DFT results

When BF3 on an unpassivated rutile TiO2(110) surface (coverage 0.87 per nm², intact) is calculated with HSE06-D3//r²SCAN+rVV10 (remark: not checked against measurements; depends on the slab's thickness; at best metastable, as a reacted form is lower in r2SCAN+rVV10), the adsorption energy, defined as E(adsorbate/surface) − E(surface) − E(free adsorbate) is -0.99 eV.
We ran ωB97M-V//r²SCAN+rVV10 on acetone adsorbed on Si(100)-(2×1), with one H on each dimer atom (coverage 0.85 per nm², intact) (remark: not checked against measurements; at best metastable, as a reacted form is lower in r2SCAN+rVV10) and found that its adsorption energy, defined as E(adsorbate/surface) − E(surface) − E(free adsorbate) is -0.45 eV.
We ran rev-vdW-DF2 on cyclo[C(CH2)CHCHCHCH]* on Pt(111) (remark: this method missed its lab check) and found that its energy of adsorption (negative = exothermic) is -3.35 eV and its formation energy (reference species: CH4(g), H2(g)) is 4.49 eV.
When C2H4 on clean InP(110) (coverage 0.68 per nm², intact) is calculated with rev-vdW-DF2//r²SCAN+rVV10 (remark: the same calculation in r2SCAN+rVV10 missed its lab check), the adsorption energy, defined as E(adsorbate/surface) − E(surface) − E(free adsorbate) is -0.48 eV.
We ran r²SCAN+rVV10 on Si2Cl6(ads) on a-SiO2, OH site density 4.1 /nm² (coverage 0.69 per nm², intact) (remark: this method missed its lab check; one small patch, and a learned potential made the glass; the surface is metastable, as it has a lower form) and found that its adsorption energy, defined as E(adsorbate/surface) − E(surface) − E(free adsorbate) is -0.78 eV.
When H2O on the hydroxylated (111) surface of cubic bixbyite Y2O3, 3.1 bridging OH nm⁻² (coverage 0.52 per nm², intact) is calculated with rev-vdW-DF2//r²SCAN+rVV10 (remark: not checked against measurements; at best metastable, as a reacted form is lower in r2SCAN+rVV10; a bond of the surface opens), the adsorption energy, defined as E(adsorbate/surface) − E(surface) − E(free adsorbate) is -0.98 eV.
We ran ωB97M-V//r²SCAN+rVV10 on atomic H adsorbed on bare AlN(10-10) (coverage 1.08 per nm²) (remark: not checked against measurements) and found that its adsorption energy, defined as E(adsorbate/surface) − E(surface) − E(free adsorbate) is -2.36 eV and its adsorption energy using one-half the total energy of free H2 as the zero is -0.01 eV.
When adsorbed N2H4 on the O-terminated TiN(111) surface, where O fully occupies the next N layer and every third O carries one H (coverage 1.08 per nm², intact) is calculated with rev-vdW-DF2 (remark: not checked against measurements; an idealized termination; at best metastable, as a reacted form is lower in r2SCAN+rVV10), the adsorption energy, defined as E(adsorbate/surface) − E(surface) − E(free adsorbate) is -0.85 eV.
We ran vdW-DF2 on AlEt3 adsorbed on Ir(111), with a quarter layer of O in fcc hollows (2×2) (coverage 0.98 per nm², intact) (remark: not checked against measurements; counts from the monomer, though the vapour can be largely dimers; at best metastable, as a reacted form is lower in r2SCAN+rVV10) and found that its adsorption energy, defined as E(adsorbate/surface) − E(surface) − E(free adsorbate) is -1.52 eV.
When adsorbed cyclo[CH(SiCl3)CHCHCHCH] on the Ni-terminated δ-Ni2Si(100) surface (axes b < a < c) is calculated with RPBE//rev-vdW-DF2 (remark: the same calculation in rev-vdW-DF2 missed its lab check), the energy of adsorption (negative = exothermic) is -0.82 eV and the ΔE_form (ref. HCl(g), SiH4(g), CH4(g), H2(g)) is 3.69 eV.
We ran r²SCAN+rVV10 on NH3 on clean ZrN(100) (coverage 0.73 per nm², intact) (remark: this method missed its lab check; the program warned about an electronic state) and found that its adsorption energy, defined as E(adsorbate/surface) − E(surface) − E(free adsorbate) is -1.02 eV.
We ran r²SCAN+rVV10 on Sn(NMe2)4 adsorbed on bare Rh(111) (coverage 1.01 per nm², intact) (remark: this method missed its lab check; partly dissociated, with a bond stretched by over 18%; at best metastable, as a reacted form is lower in r2SCAN+rVV10) and found that its adsorption energy, defined as E(adsorbate/surface) − E(surface) − E(free adsorbate) is -4.47 eV.
We ran vdW-DF2 on EtCOOH adsorbed on Co(0001), with a full layer of H in fcc hollows (coverage 1.19 per nm², intact) (remark: not checked against measurements) and found that its adsorption energy, defined as E(adsorbate/surface) − E(surface) − E(free adsorbate) is -0.37 eV.
We ran RPBE-D3//r²SCAN+rVV10 on SiF4 adsorbed on bare α-Al2O3(0001) (coverage 0.73 per nm², intact) (remark: not checked against measurements; partly dissociated, with a bond stretched by over 18%; a bond of the surface opens) and found that its adsorption energy, defined as E(adsorbate/surface) − E(surface) − E(free adsorbate) is -1.83 eV.
We ran HSE06-D3//r²SCAN+rVV10 on H2O2(ads) on a-HfO2, OH site density 6.7 /nm² (coverage 0.84 per nm², intact) (remark: not checked against measurements; one small patch, and a learned potential made the glass) and found that its adsorption energy, defined as E(adsorbate/surface) − E(surface) − E(free adsorbate) is -1.18 eV.
When chd adsorbed on Si-terminated C49-TiSi2(021) (axes a < c < b) (chd: 1,3-cyclohexadiene) is calculated with optB88-vdW//rev-vdW-DF2 (remark: the same calculation in rev-vdW-DF2 missed its lab check), the energy of adsorption (negative = exothermic) is -1.32 eV and the formation energy (reference species: CH4(g), H2(g)) is 5.18 eV.
We ran rev-vdW-DF2 on CO adsorbate on CoSi2(111), Si-terminated (remark: this method missed its lab check) and found that its energy of adsorption (negative = exothermic) is -1.53 eV and its E_form (ref. CH4(g), H2O(g), H2(g)) is 1.22 eV.
When HCOOH on Mo(110) with 7.1 preadsorbed F atoms per nm² (1.12 nm² cell) is calculated with RPBE//rev-vdW-DF2 (remark: the same calculation in rev-vdW-DF2 missed its lab check on clean surfaces; the layer rearranges into a higher form than its reference, and a lower one may exist), the energy of adsorption (negative = exothermic) is 0.00 eV and the change in adsorption energy relative to the clean surface (positive = weaker binding) is 0.67 eV.
We ran RPA@PBEsol//r²SCAN+rVV10 on HF adsorbed on a free monolayer of WSe2 (coverage 0.66 per nm², intact) (remark: not checked against measurements) and found that its adsorption energy, defined as E(adsorbate/surface) − E(surface) − E(free adsorbate) is -0.07 eV.
When cyclo[CH2CH2CH2CH2CH2]* on W(110) is calculated with optB88-vdW//rev-vdW-DF2 (remark: the same calculation in rev-vdW-DF2 missed its lab check), the energy of adsorption (negative = exothermic) is -0.64 eV and the formation energy (reference species: CH4(g), H2(g)) is 2.84 eV.
When HfCp2Cl2 adsorbed on bare Cu(111) (coverage 1.14 per nm², intact) is calculated with rev-vdW-DF2 (remark: the same calculation in r2SCAN+rVV10 missed its lab check), the adsorption energy, defined as E(adsorbate/surface) − E(surface) − E(free adsorbate) is -0.77 eV.
When Al(C2H5)2F/γ-TiAl(110) (Al-terminated) is calculated with RPBE//rev-vdW-DF2 (remark: the same calculation in rev-vdW-DF2 missed its lab check), the energy of adsorption (negative = exothermic) is -0.61 eV and the formation energy relative to Al(s), CH4(g), HF(g) and H2(g) is 1.33 eV.
We ran rev-vdW-DF2 on CH3COOH adsorbed on bare Ta(110) (coverage 0.81 per nm², intact) (remark: the same calculation in r2SCAN+rVV10 missed its lab check; at best metastable, as a reacted form is lower in r2SCAN+rVV10) and found that its adsorption energy, defined as E(adsorbate/surface) − E(surface) − E(free adsorbate) is -2.23 eV.
We ran ωB97M-V//r²SCAN+rVV10 on atomic F adsorbed on Ge(100)-(2×1), with one OH and one H on each dimer, and every OH on the same side of the row (coverage 0.78 per nm²) (remark: not checked against measurements; a bond of the surface opens) and found that its adsorption energy, defined as E(adsorbate/surface) − E(surface) − E(free adsorbate) is -3.30 eV and its adsorption energy using one-half the total energy of free F2 as the zero is -2.49 eV.
When CH3CH(CH3)NCH2 adsorbed on Ni/Si-terminated NiSi(111) is calculated with RPBE//rev-vdW-DF2 (remark: the same calculation in rev-vdW-DF2 missed its lab check), the energy of adsorption (negative = exothermic) is -1.28 eV and the E_form (ref. CH4(g), NH3(g), H2(g)) is 3.46 eV.
When EtSH adsorbed on bare RuO2(110) (coverage 0.85 per nm², intact) is calculated with rev-vdW-DF2 (remark: the same calculation in r2SCAN+rVV10 missed its lab check; at best metastable, as a reacted form is lower in r2SCAN+rVV10), the adsorption energy, defined as E(adsorbate/surface) − E(surface) − E(free adsorbate) is -1.84 eV.
When adsorbed HCN on Si-terminated tetragonal WSi2(112) is calculated with r²SCAN+rVV10//rev-vdW-DF2 (remark: the same calculation in rev-vdW-DF2 missed its lab check; the surface itself rearranges), the energy of adsorption (negative = exothermic) is -1.77 eV and the E_form (ref. CH4(g), NH3(g), H2(g)) is 1.81 eV.
We ran r²SCAN+rVV10 on Pt(MeCp)Me3 adsorbed on β-Si3N4(0001) with 6.0 OH and 6.0 NH per nm² (coverage 0.67 per nm², intact) (remark: not checked against measurements; the surface is metastable, as it has a lower form) and found that its adsorption energy, defined as E(adsorbate/surface) − E(surface) − E(free adsorbate) is -0.65 eV.
When Cu(hfac)2 adsorbed on Al-terminated θ-CuAl2(001) precovered with 1.1 hfac per nm² (1.83 nm² cell, hfac: hexafluoroacetylacetonate) is calculated with r²SCAN+rVV10//rev-vdW-DF2 (remark: the same calculation in rev-vdW-DF2 missed its lab check on clean surfaces; the surface itself rearranges; the layer rearranges into a higher form than its reference, and a lower one may exist), the energy of adsorption (negative = exothermic) is -6.24 eV.
We ran r²SCAN+rVV10 on atomic F adsorbed on amorphous InGaZnO4 with 6.9 OH per nm² (coverage 0.86 per nm²) (remark: not checked against measurements; one small patch, and a learned potential made the glass; the surface is metastable, as it has a lower form) and found that its adsorption energy, defined as E(adsorbate/surface) − E(surface) − E(free adsorbate) is -2.59 eV and its adsorption energy using one-half the total energy of free F2 as the zero is -1.73 eV.
We ran ωB97M-V//r²SCAN+rVV10 on CO2 adsorbed on OH-terminated 4H-SiC(0001), with one OH on each top Si atom (coverage 1.02 per nm², intact) (remark: not checked against measurements; an idealized termination) and found that its adsorption energy, defined as E(adsorbate/surface) − E(surface) − E(free adsorbate) is -0.25 eV.
When atomic O adsorbed on the clean GaSb(110) surface (coverage 0.63 per nm²) is calculated with r²SCAN+rVV10 (remark: this method missed its lab check), the adsorption energy, defined as E(adsorbate/surface) − E(surface) − E(free adsorbate) is -4.70 eV and the adsorption energy using one-half the total energy of free O2 as the zero is -1.87 eV.